Simulation summary

Compound & Symmetry & System & Method & Remark & Formation energy [eV] \\
\hline
SrIrSi & P4/nmm & neutral H interstitial, 24-atom cell, from the pure elements & MS2 & doubtful: it includes the strain energy of another functional's geometry & -0.67 \\
Pt2PdCu3 & P4/mmm, no. 123 & neutral Pd_Cu defect (next to 4 Cu and 8 Pt), relative to the pure elements, supercell of 54 atoms & HSE06 & doubtful: it includes the strain energy of another functional's geometry & 0.43 \\
Ti2InN & R3m, no. 160 & neutral B_i defect, relative to the pure elements, supercell of 28 atoms & r2SCAN+SOC & - & 2.03 \\
Ca2Rh3P & R-3m, no. 166 & neutral Va_Ca defect, relative to the pure elements, supercell of 24 atoms & OFR2 & - & 2.00 \\
BaAg2InSe4 & I-42m, no. 121 & neutral Va_In defect, relative to the pure elements, supercell of 32 atoms & r2SCAN+SOC & doubtful: it includes the strain energy of another functional's geometry & 4.25 \\
Pd4GeSe8 & I-4m2, no. 119 & neutral Ge_Se defect (3-fold site), relative to the pure elements, supercell of 26 atoms & r²SCAN & - & 0.02 \\
ZrFe3Ge2 & P6_3/mmc, no. 194 & neutral Va_Fe defect (14-fold site), relative to the pure elements, supercell of 36 atoms & r²SCAN & - & 0.98 \\
NbVC & C2/m, no. 12 & neutral vanadium antisite on the Nb site, relative to the pure elements, supercell of 36 atoms & r2SCAN+SOC & doubtful: it includes the strain energy of another functional's geometry & 0.01 \\
MgY2Pd3Al4 & P-4m2, no. 115 & neutral Va_Pd defect (8-fold site), relative to the pure elements, supercell of 40 atoms & r²SCAN & - & 2.68 \\
ZnInGeN3 & P21 & neutral Zn-on-Ge antisite, 36-atom cell, from the pure elements & LDA & doubtful: it includes the strain energy of another functional's geometry & 3.70 \\
Ti6InBi & Pm-3, no. 200 & neutral Ti_In defect, relative to the pure elements, supercell of 32 atoms & BEEF-vdW & doubtful: it includes the strain energy of another functional's geometry & 0.08 \\
Zr4ZnGa & P4/mcc, no. 124 & neutral Zr_Zn defect, relative to the pure elements, supercell of 24 atoms & LDA & doubtful: it includes the strain energy of another functional's geometry & 0.61 \\
Sn5Ge2Si3 & Imm2 & neutral Ge vacancy (site 1 of 2), 30-atom cell, from the pure elements & r²SCAN & - & 0.65 \\
Hf2CrN3 & Immm, no. 71 & neutral B_i defect, relative to the pure elements, supercell of 30 atoms & PBEsol & - & 3.63 \\
Ba2La4As3N2 & I4/mmm, no. 139 & neutral Va_As defect (8-fold site), relative to the pure elements, supercell of 33 atoms & PBEsol & - & 3.82 \\
Sr4HfO6 & R-3c, no. 167 & neutral H_i defect, relative to the pure elements, supercell of 44 atoms & r2SCAN+D3(BJ) & doubtful: it includes the strain energy of another functional's geometry & 2.44 \\